DFT results

Crystal, Space group, Case, Method, WF [eV]
HfZr2CN2(010), Immm, film 9.2 angstroms in thickness, PBE, 2.50